According to r2SCAN+D3(BJ), IrNaS2 (No. 164) has a lowest zone-centre optic mode frequency (negative when imaginary) of 133.7 cm^-1, an orientationally averaged electronic relative permittivity ε_r,∞ of 8.534 and a n_∞ (orientational average) of 2.921.

At the MACE-MPA-0 (machine-learned potential) level, CuFeNiPt (No. 119) shows a lowest zone-centre optic mode frequency (negative when imaginary) of 141.7 cm^-1.

According to MACE-MPA-0 (machine-learned potential), Hf5In (No. 65) has a lowest zone-centre optic mode frequency (negative when imaginary) of 75.85 cm^-1.

At the DFT-PBEsol level, Hf2NZr (No. 65) shows a lowest zone-centre optic mode frequency (negative when imaginary) of 119.6 cm^-1.

At the DFT-PBEsol level, ClCsO6Pd (No. 149) shows a lowest zone-centre optic mode frequency (negative when imaginary) of 54.06 cm^-1, an orientationally averaged electronic relative permittivity ε_r,∞ of 5.159 and a n_∞ (orientational average) of 2.271.

At the PET-OMAD-S (machine-learned potential) level, BaPRb (No. 216) shows a lowest zone-centre optic mode frequency (negative when imaginary) of 92.23 cm^-1.

According to MACE-MPA-0 (machine-learned potential), LiO2Sc (No. 194) has a lowest zone-centre optic mode frequency (negative when imaginary) of -73.06 cm^-1.

At the PET-OMat-S (machine-learned potential) level, Bi2NiV6 (No. 189) shows a lowest zone-centre optic mode frequency (negative when imaginary) of 61.64 cm^-1.

At the DFT-HSE06 level, AuCuPd2Sn2 (No. 156) shows a lowest zone-centre optic mode frequency (negative when imaginary) of 40.75 cm^-1.

At the DFT-PBEsol level, FePd5 (No. 123) shows a lowest zone-centre optic mode frequency (negative when imaginary) of 76.27 cm^-1.

At the SevenNet-l3i5 (machine-learned potential) level, Au4LuO8Y (No. 82) shows a lowest zone-centre optic mode frequency (negative when imaginary) of 93.36 cm^-1.

According to SevenNet-0 (machine-learned potential), CsLi2Br3 (P-4m2) has a lowest zone-centre optic mode frequency (negative when imaginary) of 42.73 cm^-1.

According to DFT-r2SCAN, PdS5 (No. 12) (remark: doubtful: it relaxed to a cell whose proportions differ from the given one's by over 8%) has a lowest zone-centre optic mode frequency (negative when imaginary) of -264.6 cm^-1.

At the PET-OMat-S (machine-learned potential) level, Mg2S5Se2Zn5 (No. 160) shows a lowest zone-centre optic mode frequency (negative when imaginary) of 27.49 cm^-1.

According to DFT-PBEsol, Al4CoCuNi2 (No. 99) has a lowest zone-centre optic mode frequency (negative when imaginary) of 115.2 cm^-1.

According to DFT-PBEsol, Ge2RuY3Zn3 (No. 189) has a lowest zone-centre optic mode frequency (negative when imaginary) of 94.36 cm^-1.

According to PET-OMat-S (machine-learned potential), GaN4Sc2Y (No. 47) has a lowest zone-centre optic mode frequency (negative when imaginary) of -136.3 cm^-1.

According to vdW-DF-cx, Cl5Hg2K (No. 71) (remark: doubtful: it relaxed to a cell whose proportions differ from the given one's by over 8%) has a lowest zone-centre optic mode frequency (negative when imaginary) of 28.52 cm^-1.

According to PET-OMat-S (machine-learned potential), Cd4Se2Sn3Te5 (No. 160) has a lowest zone-centre optic mode frequency (negative when imaginary) of -38.39 cm^-1.

According to DFT-PBEsol, B2Ni2Y (No. 70) has a lowest zone-centre optic mode frequency (negative when imaginary) of 33.27 cm^-1.

At the PET-OMat-S (machine-learned potential) level, Fe3Mn2Ni3Rh2 (No. 123) shows a lowest zone-centre optic mode frequency (negative when imaginary) of 61.06 cm^-1.

According to PET-OMat-S (machine-learned potential), Al4As4BSb (No. 119) has a lowest zone-centre optic mode frequency (negative when imaginary) of 55.49 cm^-1.

At the DFT-r2SCAN level, Rb2AuCuSe2 (C2/m) shows a lowest zone-centre optic mode frequency (negative when imaginary) of 25.71 cm^-1.

At the BLYP level, BaCsP (No. 216) shows a lowest zone-centre optic mode frequency (negative when imaginary) of 69.45 cm^-1.